- gas-phase dissociative electron attachment e⁻ + GeH(OMe)2 → GeH(OMe)⁻ + OCH3: B2GP-PLYP-D3(BJ)//ωB97X-D3(BJ) (remark: not checked against measurements) reaction threshold energy from thermochemistry at 0 K 1.63 eV